r²SCAN ΔSCF on r²SCAN+rVV10 geometries run on α-cristobalite SiO2(101) with 4.9 single silanols per nm², N atom (in a molecule with no bond to the surface; bonded to 2 C and Si; accepting an H bond from O) of intact adsorbed trimethyl(pyrrolidino)silane, coverage 0.61 per nm² (remark: not checked against measurements) finished: core-level N 1s binding-energy shift (relative to N bonded to 2 C and Si in gaseous SiMe3(NC4H8)) = 0.77 eV, initial-state part of the N 1s shift (relative to N bonded to 2 C and Si in gaseous SiMe3(NC4H8)) = 1.50 eV, final-state (screening) part of the N 1s shift (relative to N bonded to 2 C and Si in gaseous SiMe3(NC4H8)) = -0.73 eV
HSE06 ΔSCF on r²SCAN geometries run on α-alumina (space group R3̄c), nitrogen dopant on an oxygen site (N_{O}), charge +3, atom: N with 2 O at 1.49 to 1.51 Å and 3 Al at 2.09 to 2.27 Å, part of the defect (remark: such values missed their lab check) finished: N 1s BE shift referenced to the nitrogen-on-oxygen defect with charge -1 = 9.03 eV
r²SCAN ΔSCF on r²SCAN+rVV10 geometries run on hydroxylated anatase TiO2(001), with 4.7 terminal OH per nm², N atom (in C8H25HfN4; bonded to 2 C and Hf, and to Ti of the surface) of reacted Hf(NMe2)4 (turned into C8H25HfN4 (with H from the slab, on O and Ti)), coverage 0.78 per nm² (remark: not checked against measurements; the real surface's full reconstruction is left out; other products may be lower) finished: N 1s XPS chemical shift vs. N bonded to 2 C and one Hf in gaseous tetrakis(dimethylamido)hafnium = 0.20 eV, nitrogen 1s chemical shift (initial-state part, relative to nitrogen bonded to 2 C and Hf in TDMAH vapour) = 1.69 eV, final-state contribution to the N 1s binding energy shift relative to N bonded to 2 C and Hf in gas-phase Hf(NMe2)4 = -1.49 eV
HSE06 ΔSCF on r²SCAN+rVV10 geometries run on clean (1̄11)-oriented monoclinic HfO₂ surface, N atom (bonded to 2 H and N, and to Hf of the surface) of intact adsorbed N2H4, coverage 0.76 per nm² (remark: not checked against measurements) finished: N 1s BE shift (reference: N attached to N and 2 H in N₂H₄ vapor) = 1.17 eV
r²SCAN ΔSCF run on gallium nitride (GaN), fluorine at an interstitial site complexed with an aluminum dopant on a gallium site (Fᵢ–Al_{Ga}), charge -1, atom: N with 3 Ga at 1.91 to 2.01 Å, 1 Al at 1.96 Å and 1 F at 2.36 Å, 2.0 Å from the defect (remark: such values missed their lab check) finished: N 1s binding energy shift with respect to the pristine bulk = -0.89 eV, N 1s BE shift due to initial-state effects, relative to the perfect lattice = -1.04 eV, ΔEB(N 1s) due to final-state effects (vs. the pristine host) = 0.15 eV
PBEsol ΔSCF on HSE06 geometries run on layer of SiO₂ on top of Si₃N₄, N atom (bonded to 3 Si at 1.69 to 1.75 Å; 2.7 Å from the defect's centre; 6.5 Å into the amorphous Si3N4 from the interface) at an N vacancy (charge -2; spin moment 1 μB; 4.6 Å into the amorphous Si3N4 from the interface) in a stack (remark: atoms' shifts narrowly missed their lab check; one small model of the interface; the mean of any spin-split line; atoms move off their sites) finished: defect-induced shift in the N 1s binding energy of the same atom = -1.00 eV
PBEsol ΔSCF on r²SCAN+rVV10 geometries run on pristine iridium (111) substrate, N atom (bonded to H and 2 C, and to Ir of the surface) of intact adsorbed HNMe2, coverage 0.98 per nm² (remark: not checked against measurements) finished: core-level N 1s binding-energy shift (relative to N bonded to H and 2 C in gaseous HNMe2, after adding the adsorbate-free surface's work function) = 0.67 eV
RPBE ΔSCF on r²SCAN+rVV10 geometries run on 0.25 ML O(hcp)/Ru(0001)-(2×2), N atom (in N2; bonded to N) of reacted N2O (split into N2 (on Ru) and O (on Ru)), coverage 0.99 per nm² (remark: not checked against measurements; other products may be lower) finished: N 1s XPS BE shift (ref. N bonded to N in N₂O gas, adsorbate-free surface WF added) = -4.53 eV
PBEsol ΔSCF on r²SCAN+rVV10 geometries run on clean amorphous InGaZnO₄ surface, N atom (bonded to 2 C and Zr, and to In of the surface) of intact adsorbed Zr(NMe2)4, coverage 0.86 per nm² (remark: not checked against measurements; one small patch, and a learned potential made the glass; partly dissociated, with a bond stretched by over 18%) finished: N 1s core-level shift relative to N bonded to 2 C and Zr in gas-phase Zr(NMe2)4 = 0.92 eV
HSE06 ΔSCF on r²SCAN geometries run on beta-silicon nitride (space group P6₃/m), germanium dopant on a silicon site (Ge_{Si}), charge 0, atom: N with 2 Si at 1.72 Å and 1 Ge at 1.82 Å, 1.8 Å from the defect (remark: such values missed their lab check) finished: N 1s XPS chemical shift vs. the equivalent site in the defect-free crystal = -0.01 eV, ΔEB(N 1s) relative to the perfect-crystal N site average = 0.09 eV
RPBE ΔSCF on r²SCAN+rVV10 geometries run on O-covered Mo(110) (0.50 ML, threefold sites, 2×1), N atom (bonded to 2 H and C, and to Mo of the surface) of intact adsorbed aniline, coverage 0.89 per nm² (remark: not checked against measurements) finished: core-level N 1s binding-energy shift (relative to N bonded to 2 H and C in gaseous aniline, after adding the adsorbate-free surface's work function) = -0.10 eV
HSE06 ΔSCF on r²SCAN geometries run on aluminum nitride (AlN), aluminum monovacancy (V_{Al}), charge -3, atom: N with 3 Al at 1.78 to 1.80 Å, 2.1 Å from the defect (remark: such values missed their lab check) finished: N 1s binding energy shift with respect to the pristine bulk = -3.09 eV
HSE06 ΔSCF on r²SCAN geometries run on monoclinic zirconia (space group P2₁/c), nitrogen dopant on an oxygen site complexed with an aluminum dopant on a zirconium site (N_{O}–Al_{Zr}), charge +2, on the O site with 3 Zr at 2.05 to 2.16 Å, atom: N with 2 O at 1.42 to 1.46 Å, 1 Al at 1.90 Å and 1 Zr at 2.45 Å, part of the defect (remark: such values missed their lab check) finished: N 1s BE shift referenced to the nitrogen-on-oxygen defect with charge -1 = 5.93 eV
PBEsol ΔSCF on r²SCAN+rVV10 geometries run on Si(100)-(2×1) with every dimer capped by one OH and one H, the OH groups aligned on one side of the row, N atom (in C2H6N; bonded to 2 C, and to Si of the surface) of reacted Sn(NMe2)4 (split into C6H19N3Sn (with H from the slab, on Si) and C2H6N (on Si)), coverage 0.85 per nm² (remark: not checked against measurements; other products may be lower) finished: XPS chemical shift of N 1s relative to nitrogen bonded to 2 C and Sn in gaseous tetrakis(dimethylamino)tin = -0.53 eV
r²SCAN ΔSCF on HSE06 geometries run on Si₃N₄/Al₀.₂₅Ga₀.₇₅N system (polar Al₀.₂₅Ga₀.₇₅N orientations), N atom (bonded to 1 H at 1.02 Å, 1 Al at 1.92 Å and 2 Ga at 1.94 to 1.97 Å; 3.5 Å from the defect's centre; 0.8 Å into the Al0.25Ga0.75N from the interface at the N face (000-1) of Al0.25Ga0.75N) at an N vacancy (charge +3; 2.3 Å into the amorphous Si3N4 from the interface at the N face (000-1) of Al0.25Ga0.75N) in a stack (remark: atoms' shifts narrowly missed their lab check; one small model of the interface; includes a wider rearrangement of the stack) finished: defect-induced shift in the N 1s binding energy of the same atom = 0.76 eV
PBEsol ΔSCF on r²SCAN geometries run on amorphous HfO₂ capacitor with TiN(001) electrodes and 5.2 excess O atoms per nm², N atom (bonded to 1 N at 1.34 Å and 3 Ti at 1.95 to 2.03 Å; 2.7 Å from the defect's centre; in the electrode's outer plane) at interstitial O (2.3 Å into the electrode from the electrode's outer plane) in a stack (remark: atoms' shifts narrowly missed their lab check; one small model of the interface; the stack has a lower, rebuilt form; includes a wider rearrangement of the stack) finished: defect-induced shift in the N 1s binding energy of the same atom = 0.94 eV, initial-state part of the defect-induced N 1s BE shift (same atom, with vs. without the defect) = 0.60 eV, contribution of final-state screening to the nitrogen 1s XPS shift compared with the same atom without the defect = 0.34 eV